4L GaSe (AbbA BccB AbbA BccB stacking) (sites lettered from the bottom, anions in capitals) was studied in optB86b-vdW (remark: not checked against measurements; sensitive to the choice of valence shells), where its interlayer binding energy (per interface) equals 18.73 meV/Å².
a bilayer of GaSe-type GaInS2 (S-Ga-In-S from the bottom) on PtSe2 sliding from AbC AbbA to AbC BccB stacking (sites lettered from the bottom, anions in capitals, strained to a common lattice) was studied in r2SCAN+rVV10 (remark: not checked against measurements), where its interlayer binding energy (in AbC AbbA stacking) equals 16.45 meV/Å², its sliding barrier (out of AbC AbbA stacking) equals 18.07 meV per unit cell, its sliding barrier per area (out of AbC AbbA stacking) equals 1.526 meV/Å² and its sliding barrier (out of AbC BccB stacking) equals 15.82 meV per unit cell.
a bilayer of H-MoSeTe (Se-Mo-Te from the bottom) sliding from AbA BaB to AbA CbC stacking (sites lettered from the bottom, anions in capitals) was studied in LDA (remark: not checked against measurements; the LDA lacks long-range dispersion), where its interlayer binding energy (in AbA BaB stacking) equals 15.26 meV/Å².
Within optB86b-vdW, a 6-layer stack of BN in Ab Bc Ab Bc Ca Ab stacking (sites lettered from the bottom, anions in capitals) (remark: not checked against measurements; this method probably binds layers somewhat too strongly) is found to have an interlayer binding energy (per interface) of 25.66 meV/Å².
Within optB86b-vdW, the InSe monolayer supported on a polar α-In$_{2}$Se$_{3}$-like Al$_{2}$Te$_{3}$ monolayer (1×1 on 1×1 cells, the polar layer strained to fit, the polar layer's dipole away from InSe, which lies on its sixfold side) (remark: not checked against measurements; sensitive to the choice of valence shells) is found to have an interlayer binding energy of 19.71 meV/Å² and an interlayer spacing between the facing atomic planes of 3.170 Å.
Ga$_{2}$Te$_{3}$ bilayer (α-In$_{2}$Se$_{3}$ type) with the upper layer fourfold side up on the lower layer fourfold side down, sliding from AbBcA BaCcB to AbBcA CbAaC (sites lettered from the bottom, anions in capitals) was studied in rev-vdW-DF2 (remark: not checked against measurements; rough, as the gap is nearly or fully closed; a layer's own planes slip at some shifts, so it may keep its form only by symmetry; sensitive to the choice of valence shells), where its interlayer binding energy equals 20.13 meV/Å².
Within rev-vdW-DF2, an antiparallel bilayer of WS2 sliding from AbA BaB to AbA CbC stacking (sites lettered from the bottom, anions in capitals) (remark: not checked against measurements; this method probably binds layers somewhat too strongly) is found to have an interlayer binding energy (in AbA BaB stacking) of 22.59 meV/Å², a sliding barrier (out of AbA BaB stacking) of 23.84 meV per unit cell, a sliding barrier per area (out of AbA BaB stacking) of 2.739 meV/Å² and a sliding barrier (out of AbA CbC stacking) of 4.77 meV per unit cell.
Within r2SCAN+rVV10, a parallel bilayer of CdI2-type CaBr2 sliding from AbC AbC to AbC BcA stacking (sites lettered from the bottom, anions in capitals) (remark: not checked against measurements) is found to have an interlayer binding energy (in AbC BcA stacking) of 9.51 meV/Å², a sliding barrier (out of AbC BcA stacking) of 16.14 meV per unit cell, a sliding barrier per area (out of AbC BcA stacking) of 1.045 meV/Å², a sliding barrier (out of AbC AbC stacking) of 13.63 meV per unit cell and a peak interlayer shear stress (out of AbC BcA stacking) of 214 MPa.
a parallel bilayer of GaSe-type InS on SnSe2 sliding from AbC AbbA to AbC BccB stacking (sites lettered from the bottom, anions in capitals, strained to a common lattice) was studied in optB86b-vdW (remark: not checked against measurements; sensitive to the choice of valence shells), where its interlayer binding energy (in AbC AbbA stacking) equals 19.71 meV/Å², its sliding barrier (out of AbC AbbA stacking) equals 21.75 meV per unit cell, its sliding barrier per area (out of AbC AbbA stacking) equals 1.694 meV/Å², its sliding barrier (out of AbC BccB stacking) equals 15.81 meV per unit cell and its peak interlayer shear stress (out of AbC AbbA stacking) equals 369 MPa.
a bilayer of α-In2Se3-type In2S3 (fourfold side down) on α-In2Se3-type In2S3 (fourfold side up) sliding from AcBbA BcCaB to AcBbA CaAbC stacking (at +2% biaxial strain, sites lettered from the bottom, anions in capitals) was studied in optB86b-vdW (remark: not checked against measurements; a layer's own planes slip at some shifts, so it may keep its form only by symmetry; this method probably binds layers somewhat too strongly), where its interlayer binding energy equals 19.03 meV/Å².
a bilayer of SnSSe (S-Sn-Se from the bottom) on ZrSe2 sliding from AbC AcB to AbC BaC stacking (sites lettered from the bottom, anions in capitals, strained to a common lattice) was studied in optB86b-vdW (remark: not checked against measurements; rough, as the gap is nearly or fully closed; sensitive to the choice of valence shells), where its interlayer binding energy (in AbC AcB stacking) equals 21.18 meV/Å², its sliding barrier (out of AbC AcB stacking) equals 21.73 meV per unit cell, its sliding barrier per area (out of AbC AcB stacking) equals 1.778 meV/Å², its sliding barrier (out of AbC BaC stacking) equals 10.82 meV per unit cell and its peak interlayer shear stress (out of AbC AcB stacking) equals 387 MPa.
Within optB86b-vdW, a stack of 4 GaS tetralayers in AbbA BccB CaaC AbbA order, bottom to top (sites lettered from the bottom, anions in capitals) (remark: not checked against measurements; this method probably binds layers somewhat too strongly) is found to have an interlayer binding energy (per interface) of 19.26 meV/Å².
an antiparallel bilayer of GaSe-type InS sliding from AbbA BaaB to AbbA CbbC stacking (sites lettered from the bottom, anions in capitals) was studied in rev-vdW-DF2 (remark: not checked against measurements; this method probably binds layers somewhat too strongly), where its interlayer binding energy (in AbbA CbbC stacking) equals 15.90 meV/Å², its sliding barrier (out of AbbA CbbC stacking) equals 20.63 meV per unit cell, its sliding barrier per area (out of AbbA CbbC stacking) equals 1.582 meV/Å² and its sliding barrier (out of AbbA BaaB stacking) equals 17.50 meV per unit cell.
a heterobilayer with ZrS$_{2}$ on top of polar CuInP$_{2}$Se$_{6}$ (√3×√3 on 1×1 cells, rotated by 30°, the polar layer strained to fit, the polar layer's dipole away from ZrS2, which lies on its side without the Cu) was studied in r2SCAN+rVV10 (remark: not checked against measurements), where its interlayer binding energy equals 16.87 meV/Å², its interlayer spacing between the facing atomic planes equals 3.140 Å, its electrostatic potential step (vacuum above minus below) equals -0.461 V and its electron transfer from the polar layer to ZrS2 equals 2.97 ×10¹² cm⁻².
Within r2SCAN+rVV10, a heterobilayer with GaS on top of polar CuBiP$_{2}$S$_{6}$ (√3×√3 on 1×1 cells, rotated by 30°, the polar layer strained to fit, the polar layer's dipole away from GaS, which lies on its side without the Cu) (remark: not checked against measurements) is found to have an interlayer binding energy of 15.37 meV/Å², an interlayer spacing between the facing atomic planes of 3.190 Å, an electrostatic potential step (vacuum above minus below) of -0.285 V and an electron transfer from the polar layer to GaS of 0.72 ×10¹² cm⁻².
a bilayer of GaSe-type GaInTe2 (Te-Ga-In-Te from the bottom) sliding from AbbA BaaB to AbbA CbbC stacking (sites lettered from the bottom, anions in capitals) was studied in LDA (remark: not checked against measurements; the LDA lacks long-range dispersion), where its interlayer binding energy (in AbbA CbbC stacking) equals 10.73 meV/Å².